Computed values

CsZnAs (P-6m2), (11-20) surface, 8.4 Å film; PBEsol+D3; ionization potential: 3.00 eV
monoclinic PdGeSe$_4$ (P2/m), ultrathin sheet, 2 layers; MS-B86bl; ionization potential: 5.56 eV
Al$_2$Se$_3$, (110) surface slab, about 7 Å thick; HSEsol; ionization potential: 6.85 eV
SrCu2Se2 (P-3m1), (11-20) surface, 8.2 Å film; rev-vdW-DF2; ionization potential: 3.88 eV
tetragonal SiSe$_2$ (P$\bar{4}$m2), ultrathin sheet, 3 layers; rVV10; ionization potential: 4.90 eV
LiGaSi2O6 (C2/c), (001) surface, 7.4 Å film; DFT-r2SCAN; ionization potential: 6.51 eV
rhombohedral LaTlSeTe (R3m), (11$\bar{2}$0) slab, 11.2 Å film; rSCAN; ionization potential: 4.46 eV
monoclinic Sc$_2$Te$_3$ (P2$_1$/m), (010) slab, 8.1 Å film; DFT-r2SCAN; ionization potential: 5.69 eV